Calculated properties

F_O in amorphous Ga-Zn oxide (Ga:Zn = 2:1) (at an O site originally bonded to Ga at 1.83 Å, Ga at 1.84 Å, Zn at 2.02 Å) was studied in hybrid DFT (HSE06) (remark: a learned potential made the glass; not checked against measurements; one site in one model), where its Fermi level, counted upwards from the conduction band minimum, at which the ion takes two electrons and parts into a neutral O vacancy and a distant ion (charge +1) equals 0.18 eV.

Within HISS, F on O's site in amorphous In-Ga-Zn oxide (In:Ga:Zn = 2:3:1) (at an O site originally bonded to Ga at 1.83 Å, In at 2.01 Å, In at 2.33 Å) (remark: a learned potential made the glass; not checked against measurements; one site in one model) is found to have a Fermi level, counted upwards from the conduction band minimum, at which the ion takes two electrons and parts into a neutral O vacancy and a distant ion (charge +1) of -0.45 eV.